DFT results

ZnSnO3 (zinc metastannate) (C2/m, monoclinic) by rigid-ion Morse (force field) -> shear modulus (Hill average) 55.35 GPa, Young's modulus (Hill average) 147.8 GPa, Poisson's ratio (Hill average) 0.335, longitudinal speed of sound in a polycrystal 5.926 km/s, transverse speed of sound in a polycrystal 2.950 km/s, elastic Debye temperature 429.1 K
Rb2MgGeTe4 (I-42m, tetragonal) by r2SCAN -> density 4.501 g/cm³, mean distance to the nearest neighbour 2.895 Å, lattice constant a 8.908 Å, lattice constant c 7.238 Å, mean distance from the Rb site to its 10 nearest neighbours 3.765 Å
ordered In0.75Al0.25Sb0.75As0.25 (Cm, monoclinic), -1% [100] uniaxial strain by mBJ -> calculated band gap 0.7 eV
calcium cobalt oxide Ca2CoO3 (P-3m1, trigonal) by r2SCAN (remark: doubtful: the run may have ended in a false, metastable or unconverged electronic or spin state; without LO-TO splitting) -> highest zone-center phonon frequency 529 cm⁻¹
Hf3C2N (P-3m1, trigonal), sheared by +1.8% between the [0001] and [1-100] axes by PBEsol -> density of states within about 0.2 eV of the Fermi level 0.160 states/eV per atom, energy relative to the unstrained cell 2.505 meV/atom, shear stress 3.784 GPa
Cd2HgS2Te (Imm2, orthorhombic), biaxially strained by -1.5% in the (010) plane by PET-OMat-S (machine-learned potential) -> energy relative to the unstrained cell 3.248 meV/atom, mean in-plane stress, positive in tension -1.170 GPa
intermetallic TaNbAgNi (P4mm, tetragonal) by PBEsol -> resistivity times mean free path, ρλ (along c) 17.21 10⁻¹⁶ Ω m²
SnGe4Si (P3m1, trigonal) by r2SCAN -> lowest optical phonon at the zone centre (negative if imaginary) 50.53 cm⁻¹, mean lattice thermal conductivity at 300 K 28.80 W/(m K), lattice thermal conductivity across the c axis at 300 K 31.96 W/(m K), lattice thermal conductivity along the c axis at 300 K 22.50 W/(m K), mean lattice thermal conductivity at 300 K with a single isotope of each element 32.64 W/(m K)
AsOF (P21, monoclinic) by r²SCAN+D3(BJ) -> volume 16 Å³ per atom
PtNi5 (P-6m2), on the lattice of CoNi5 by HSE06 -> net magnetic moment 0.8 μB per atom
Ca2PbBr6 (C2/m), +2.4% biaxial strain in the (001) plane, other dimensions held by r²SCAN+D3(BJ) -> energy relative to the unstrained cell 4.541 meV/atom, mean in-plane stress, positive in tension 0.848 GPa
magnesium zinc oxide Mg2ZnO3 (I4/mmm, tetragonal), +2.4% [110] uniaxial strain by r2SCAN -> mean lattice thermal conductivity at 300 K 18.68 W/(m K), lattice thermal conductivity across the c axis at 300 K 21.00 W/(m K), mean lattice thermal conductivity at 300 K with a single isotope of each element 19.18 W/(m K)
Ti2C (dititanium carbide) (Fd-3m, cubic) by r2SCAN -> Poisson's ratio (Hill average) 0.270, longitudinal speed of sound in a polycrystal 7.571 km/s, transverse speed of sound in a polycrystal 4.250 km/s, elastic Debye temperature 593.0 K
SrAg2GeS2Se2 (C2, monoclinic) by r²SCAN+rVV10 -> volume 24 Å³ per atom
TiCuSiP (P4/nmm, tetragonal) by PET-OMAD-S (machine-learned potential) -> bulk modulus 138 GPa
ordered Sc2Se1.5S0.5Te (C2, monoclinic), biaxially strained by -1% in the (010) plane by HSE03+SOC -> calculated smallest direct gap 1.670 eV, energy relative to the unstrained cell 2.108 meV/atom, mean in-plane stress, positive in tension -1.291 GPa